Simulation summary

We ran r2SCAN meta-GGA on Hf$_{3}$ZrC$_{3}$N (space group Pm$\bar{3}$m) and found that its formation enthalpy is -1.32 eV/atom. We ran HSE06 hybrid DFT on Sr$_{4}$Bi$_{2}$O (space group I4mm) and found that its calculated direct band gap is 1.60 eV and its calculated SOC-corrected band gap is 0.88 eV. When In$_{4}$TiSe$_{4}$S$_{4}$ (space group R3m) is calculated with r2SCAN+rVV10, the cell volume per atom is 23.6 A^3/atom. When Cu$_{2}$Cr$_{3}$IrSe$_{8}$ (space group P4$_{3}$32) is calculated with r2SCAN meta-GGA, the net spin moment is 0.56 μ_B/atom. When Sc$_{3}$Hf$_{2}$N (space group P6$_{3}$/mmc) is calculated with r2SCAN meta-GGA, the formation enthalpy is -0.63 eV/atom. We ran r2SCAN+U on La$_{2}$NiGeO$_{6}$ (space group R$\bar{3}$) and found that its B$_{0}$ is 177 GPa. When ordered Mg$_{0.5}$Cd$_{0.5}$Te (space group I$\bar{4}$2d) is calculated with HSEsol, the formation enthalpy is -0.78 eV/atom. We ran G0W0@r2SCAN (with r2SCAN's spin-orbit coupling added) on Ca5Sn2As6 (space group Pbam) and found that its calculated minimum direct band gap (G0W0+SOC) is 1.01 eV and its calculated energy difference between the lowest direct and fundamental quasiparticle gaps (G₀W₀ including spin–orbit coupling) is 0.03 eV. We ran r2SCAN+rVV10 on AgAlP$_{2}$S$_{6}$ (space group C2) and found that its B$_{0}$ is 36 GPa. We ran r2SCAN+U on MnAlTi$_{5}$TaO$_{16}$ (space group Cmm2) and found that its largest atom-resolved magnetic moment is 2.60 μ_B and its FM stabilisation energy against the most favourable competing order is -4 meV per magnetic atom. When a neutral Mg vacancy (V$_{Mg}$) in CuMg$_{2}$N$_{2}$ (space group I4/mmm) (Mg-rich conditions) is calculated with r2SCAN+rVV10, the defect formation energy is 3.93 eV. When Zr on Y's site in YBiO3 (space group R3c) is calculated with the study of a defect in HSE06 (with r2SCAN's lattice and size correction), the defect acceptor charge transition level (CTL) relative to E$_{V}$ from the HSE06 hybrid functional is 3.49 eV, the deepest defect level from the nearest band edge (HSE06) is 0.96 eV and the impurity donor depth below the bottom of the conduction band with the HSE06 hybrid functional is 0.96 eV.